When the band of the symmetric Hf-Cl stretch of Cl bonded to Hf (one mode per cell) at the reacting site after the step O-H* + HfCl4 → O-HfCl3* + HCl on dried amorphous SiO2 surface exposing strained silicon atoms and bearing 1.4 free OH groups per square nanometer (1.5 nm² cell) is calculated with PBEsol (remark: one small patch, and a learned potential made the glass; the product may have lower forms), the mean bond distance of the stretching bonds is 2.311 Å.
We ran rev-vdW-DF2 on the band of the symmetric N-H stretch of weakly hydrogen-bonded NH2 bonded to Si (3 modes per cell) at the reacting site after the step N-H* + SiMe3(NMe2) → N-SiMe2(NMe2)* + CH4 on β-Si3N4(0001) with 6.0 NH2 and 6.0 NH per nm² (1.5 nm² cell) (remark: the product may have lower forms) and found that its mean bond distance of the stretching bonds is 1.022 Å.
We ran PBEsol on the band of the Sb-H stretch of SbH2 bonded to Si (the higher in wavenumber of 2 such; one mode per cell) at the reacting site after the step SbH3(g) → SbH2* + H* (at the two atoms of one dimer (bare Si and bare Si)) on (2×1) reconstruction of clean Si(001) (2.4 nm² cell) (remark: the product may have lower forms) and found that its mean bond distance of the stretching bonds is 1.739 Å.
When the band of the O-H stretch of hydrogen-bonded OH bonded to two Hf (the lower in wavenumber of 2 such; one mode per cell) at the reacting site after the step O-H* + WF6 → O-WF5* + HF on hydroxylated (-111) surface of monoclinic HfO2 with 2.3 terminal OH/nm² and 2.3 bridging OH/nm² (1.3 nm² cell) is calculated with PBEsol (remark: the product may have lower forms), the mean bond distance of the stretching bonds is 1.018 Å.
We ran r²SCAN+rVV10 on the band of the antisymmetric Hf-Cl stretch of Cl bonded to Hf (one mode per cell) at the reacting site before the step O-H* + O-HfCl3* → (O)2HfCl2* + HCl (earlier: HfCl4 binds at O-H and loses Cl as HCl) on α-Al2O3(0001) (hydroxylated, bridging OH: 15.3 nm⁻²) (1.4 nm² cell) and found that its mean bond distance of the stretching bonds is 2.408 Å and its axial component of the bond's Cartesian interatomic force constant is 9.0 eV/Å².
When the band of the Mo-O stretch of O bonded to Mo (mixed with the twist of NH2 bonded to Al and Mo; bend of NH bonded to three Al; the lower in wavenumber of 2 such; one mode per cell) at the reacting site after the step N-H* + MoO2Cl2 → N-MoO2Cl* + HCl on NH2/H-terminated AlN(10-10) (one NH2 on each surface Al, one H on each surface N) (0.9 nm² cell) is calculated with rev-vdW-DF2 (remark: the product may have lower forms), the mean bond distance of the stretching bonds is 1.743 Å.